compound; symmetry; case; theory; remark; result
bare (110) face of InP; -; N atom (bonded to 3 H, and to In of the surface) of intact adsorbed NH3, surface coverage 0.68 nm⁻²; r2SCAN on r2SCAN+rVV10 geometries; -; "ground-state Bader charge of N -1.27 e; QTAIM charge of N in the presence of the core hole, including the hole's charge -1.28 e; extra electrons in the adsorbate's Bader volumes with the core hole relative to the ground state (overestimate of charge transfer) 0.30"
reaction Pt(Cp)* → Pt* + (Cp)* on Pt(111); -; -; non-spin-polarized r2SCAN+rVV10//rev-vdW-DF2; "the same calculation in rev-vdW-DF2 missed its lab check; these minima needn't be the lowest"; "intrinsic forward barrier from the minimum immediately before the transition state 0.335 eV; reverse reaction barrier, Eb,rev, from the minimum reached by downhill relaxation from the TS to the product side 0.216 eV"
Ru(0001) surface step CH3CH(CH3)OH(a) → CH3CH(CH2)OH(a) + H(a) (1.9 MeCp/nm² preadsorbed); -; surface cell area 1.59 nm²; harmonic transition-state theory on RPBE//rev-vdW-DF2; "any barrier to entering the layer is left out; may be too fast, as any rise to the separated fragments isn't counted"; log10(sr) at 300 °C, with sr the reactive sticking coefficient without blocking by the layer -15.9
fluorinated monoclinic HfO2(-111), with 18.3 F per nm²; -; etch step HCl(g) → Cl (on 1 Hf) + H (on 1 O), with the surface's Hf-F and Hf-F formed, and O-Hf and Hf-F parted (HCl splitting its H-Cl bond, starting over Hf and O), 1.31 nm² cell; rev-vdW-DF2//r2SCAN+rVV10; "not checked against measurements; the surface is metastable, as it has a lower form"; "initial-state adsorption energy E_ads (negative values indicate binding) -0.29 eV; reaction energy relative to the separated reactants 0.75 eV"
formation of Ni(CH2CHCH2)* and CH2CHCH2* from Ni(CH2CHCH2)2* on the Ni/Si-terminated (111) facet of NiSi already carrying 2.6 Si adatoms per nm²; -; surface cell area 1.16 nm²; r2SCAN+rVV10//rev-vdW-DF2; the same calculation in rev-vdW-DF2 missed its lab check on clean surfaces' barriers; "forward activation barrier from the adsorbed reactant 0.46 eV; TS energy vs. gas-phase reactant -1.51 eV; transition-state destabilization relative to the clean surface, both energies referenced to the gas (positive = less stable) 1.41 eV"
Pd-substituted Al(111) (one host atom replaced in the top layer); -; -; BEEF-vdW on rescaled rev-vdW-DF2 geometries; the same calculation in rev-vdW-DF2 missed its lab check on pure metals; "formation energy of substitutional Pd on the Al site (referenced to the elemental solids) -1.46 eV; impurity segregation energy, E(this site) − E(same site type 4.7 Å deep) -0.06 eV"
non-crystalline In–Ga–Zn oxide with [In]:[Ga]:[Zn] = 5:1:3; -; "In atom (bonded to 5 O; 3.94 Å from the defect) at an O vacancy holding one H (charge -1; as H on metal; the missing O was bonded to 4 In; nearest metals In at 1.8 Å, In at 1.9 Å, In at 2.1 Å, In at 2.8 Å and Ga at 3.7 Å)"; r²SCAN; "such values missed their lab check, which had only other elements; a learned potential made the glass; it may ionize in a larger cell; metals trap two of the electrons, and in HSE06 such forms are almost never as stable as charge +1"; "QCC C_Q for In-115 -316 MHz; electric-field-gradient (EFG) asymmetry η 0.39"
reaction Hf(HN(CH3)2)Cp(NH)* → HfCp(NH)* + HN(CH3)2* on Hf/N-terminated HfN(100); -; -; rev-vdW-DF2; -; "dTS(Hf-N), breaking bond 2.85 Å; magnitude of the TS imaginary frequency with the slab atoms held fixed 92 1/cm; net QTAIM charge on the adsorbate in the transition state -0.31 e; ZPE correction to the forward barrier 0.00 eV"
Si2H6/acac-covered CoSi2(111) (Si-terminated, 3.4 acac/nm²); -; 1.49 nm² cell, acac: acetylacetonate; rev-vdW-DF2; the layer has a lower arrangement that the search missed; "net charge of the adsorbed species by Bader analysis 0.00 e; work-function difference between the surface with and without the adsorbate 0.06 eV; highest harmonic wavenumber of the adsorbate 2180 1/cm"
gas-phase reaction Ta(OH)2Br3 + H2O → Ta(OH)3Br2 + HBr; -; -; ωB97X-D3(BJ); -; "relative entropy ΔS of the singlet TS in step 2 of 2 at 298 K and 1 bar (separated reactants as zero) -150.1 J/(mol K); ZPE correction to the TS enthalpy relative to the isolated reactants (singlet surface, step 2 of 2) -5.4 kJ/mol"
adsorbate-free Ta (110) facet; -; Si atom (bonded to 3 C and Cl) of intact adsorbed SiMe3Cl, surface coverage 0.81 nm⁻²; RPBE ΔSCF on r2SCAN+rVV10 geometries; "not checked against measurements; at best metastable, as a reacted form is lower; a charge-transfer final state, so the main line may lie higher"; Si 2p3/2 core-level shift relative to Si bonded to 3 C and Cl in gas-phase SiMe3Cl (adsorbate-free surface's work function added) -1.01 eV
bare (111) face of Cu2O; -; "C atom (in C2F3O2; bonded to 3 F and C) of reacted CF3COOH (split into C2F3O2 (on Cu) and H (on O)), surface coverage 0.81 nm⁻²"; r2SCAN on r2SCAN+rVV10 geometries; "another termination may be more stable; the surface is metastable, as it has a lower form; includes a rearrangement of the slab; other products may be lower"; ground-state Bader charge of C 1.89 e
β-Ga2O3; C2/m; Ag on Ga's site, charge -1, spin 1/2, on the Ga site with 6 O at a mean 2.00 Å, about C1 symmetry, nucleus: O with 3 Ga at 1.85 to 2.07 Å and 1 Ag at 2.14 Å, 2.14 Å from the atom with the most spin; DD-PBE0 on HSE06 geometries; -; "isotropic ¹⁷O HFCC -55.8 MHz; anisotropic ¹⁷O hyperfine coupling constant b (A∥ = a + 2b) -21.4 MHz; eQV_zz/h at the ¹⁷O nucleus -2.17 MHz; Voronoi atomic spin population ρ 0.123 electrons"
(101) surface of α-cristobalite SiO2 with 4.9 Q³ silanols/nm²; -; "band of the O-H stretch of weakly hydrogen-bonded OH bonded to Si (the higher in wavenumber of 2 such; one mode per cell) at the reacting site after the step La-O-H* + HfCl4 → La-O-HfCl3* + HCl (earlier: LaCp3 binds at O-H and loses Cp as CpH, then H2O replaces the grafted group's Cp with OH, releasing CpH (twice)), cell area 1.6 nm²"; r2SCAN+rVV10; "not checked against measurements; the product may have lower forms"; infrared intensity per cell for polarization perpendicular to the surface 23 km/mol
gas-phase addition Mo((CH3)3CN)2Cl2 + CH3OH → Mo((CH3)3CNH)((CH3)3CN)(CH3O)Cl2; -; -; ωB97X-D3(BJ); -; "ΔS‡ (298 K, 1 bar, singlet path, vs. separated reactants) -181.5 J/(mol K); change in zero-point energy on going from the free reactants to the singlet transition state -4.2 kJ/mol"
4H-SiC(0001), with one OH on each top Si atom; -; reaction O-H* + TiCl4 → O-TiCl3* + HCl (first ligand exchange), 0.98 nm² cell; rev-vdW-DF2//r2SCAN+rVV10; "r2SCAN+rVV10 missed its lab check on barriers; a higher saddle may lie on the way; on the hexagonally stacked one of this polytype's two terraces"; "energy barrier relative to the adsorbed reactants 0.88 eV; transition-state energy relative to the separated reactants 0.51 eV; reverse barrier from the adsorbed products 0.95 eV; effective barrier with desorption included (largest climb from any state to a later one along the reaction path) 0.88 eV"
SnSSe-on-ZrS2 bilayer, AbC BcA stacked, with the SnSSe layer ordered Se-Sn-S upward; -; stacking notation starts at the bottom, capitals mark anions, common in-plane lattice imposed on the layers; LDA; not checked against measurements; "E_rel (reference: AbC AbC stacking) 23.80 meV per unit cell; interlayer gap Δz between the interfacial atomic planes 2.948 Å; potential step (top vacuum minus bottom vacuum) -343.9 mV; interlayer shear frequency ωS in the rigid-layer model 11.6 1/cm; out-of-plane rigid-layer mode frequency 35.1 1/cm"
Ti_i in amorphous HfAl2O5; -; midgap Fermi level; r2SCAN+rVV10 on r2SCAN geometries; "not checked against measurements; a learned potential made the glass"; most stable charge state 4 e
non-crystalline In–Ga–Zn oxide with [In]:[Ga]:[Zn] = 2:1:1; -; "In atom (with a share of the trapped electrons; neighbours O at 2.13, 2.19, 2.20, 2.27 and 2.37 Å; nearest metal In at 2.87 Å; 1.84 Å from the defect) at an O vacancy with one H 2.6 Å away (charge -1; as H on metal; the missing O was bonded to 3 In; the metals nearest to the vacant site are In at 1.7 Å, In at 1.8 Å, In at 2.3 Å, In at 3.1 Å and Ga at 3.4 Å)"; r2SCAN ΔSCF; "not checked against measurements; a learned potential made the glass; it may ionize in a larger cell; metals trap two of the electrons, and in HSE06 such forms are almost never as stable as charge +1; without the cell's charged background, about 0.2 eV higher per unit of positive charge"; In 3d binding energy relative to the average for indium in the defect-free film -0.67 eV
RuCp2 adsorbed on bare Ge(111), with adatoms and rest atoms (2×2); -; coverage 0.60 × 10¹⁴ cm⁻², molecular state; r2SCAN+rVV10; -; "E_def(surface) 0.08 eV; adsorbate contribution to the deformation energy 0.30 eV; ΔE_int of the deformed adsorbate and slab -1.11 eV; dispersion component of the adsorption energy from the nonlocal correlation functional -0.41 eV"
bare cubic zinc-blende ZnS(110); -; etch step ClF3(g) → ClF2 (on 1 S and 1 Zn) + F (on 1 Zn) (ClF3 breaking its Cl-F bond), 1.22 nm² surface cell; r2SCAN+rVV10; -; "F-Cl separation at the saddle point (bond broken in the reaction) 1.84 Å; lower bound on the magnitude of the transition-state imaginary frequency 89 1/cm"
the reaction CH3C(CH2)CH2* → CH3C(CH)CH2* + H* on Al/Cu-terminated θ-CuAl2(101); -; -; optB88-vdW//rev-vdW-DF2; "the same calculation in rev-vdW-DF2 missed its lab check; the surface itself rearranges"; forward activation barrier from the adsorbed reactant 1.25 eV
MoO2Cl2 on the Si-terminated (110) surface of Mo3Si precovered with 14.8 H/nm²; -; surface cell area 1.35 nm²; optB88-vdW//rev-vdW-DF2; "the same calculation in rev-vdW-DF2 missed its lab check on clean surfaces; the layer rearranges into a higher form than its reference, and a lower one may exist; an adsorbed state may be short-lived"; binding energy to the surface (negative if bound) -2.24 eV
cubic zinc-blende AlN with 16.7% of the cations substituted by Ga and 16.7% by Gd; -; zero pressure, one Al32Ga8Gd8N48 SQS; r2SCAN+rVV10; not checked against measurements; cell length a 4.537 Å